Computed values

At the transition-state theory on optB88-vdW//r2SCAN+rVV10 level, the reaction [C2H5S]* + Ru(tmm)(CO)3 → [C2H5S]Ru(tmm)(CO)2* + CO (Ru(tmm)(CO)3 = tricarbonyl(trimethylenemethane)ruthenium) at a full inhibitor layer of diethyl sulfide (bound by Et2S → C2H5S* + C2H5*; 2.5 per nm²) on clean (0001) facet of Ru (1.57 nm² supercell, gas pressure 10 Pa) (remark: not checked against measurements; an unconfirmed saddle; the product can fall back, so it assumes a further step that takes 1 s; the separated products may be too high; with estimated vibrations) shows a log10 of net reaction events per site per second at 150 °C, disregarding competing reactions of -7.8, a log10 of net reaction events per site per second at 250 °C, disregarding competing reactions of -8.0 and a log10 of net reaction events per site per second at 350 °C, disregarding competing reactions of -6.7.
At the transition-state theory on rev-vdW-DF2//r2SCAN+rVV10 level, the reaction Ru(tmm)(CO)3 → Ru(tmm)(CO)2* + CO* (Ru(tmm)(CO)3 = tricarbonyl(trimethylenemethane)ruthenium) at a full inhibitor layer of butanoic acid (bound by nPrCOOH → C4H7O2* + ½ H2; 6.1 per nm²) on bare Cu(111) (1.48 nm² cell, gas at 10 Pa) (remark: not checked against measurements; a higher saddle may lie on the way; a product has no bond to the surface, and might desorb; a surface atom is drawn up, over an unknown barrier; an unconfirmed saddle; the inhibitors move aside, over an unknown barrier; the product can fall back, so it assumes a further step that takes 1 s; with estimated vibrations) shows a log10 of net reaction events per site per second at 150 °C, disregarding competing reactions of -41.1, a log10 of net reaction events per site per second at 250 °C, disregarding competing reactions of -35.8 and a log10 of net reaction events per site per second at 350 °C, disregarding competing reactions of -32.1.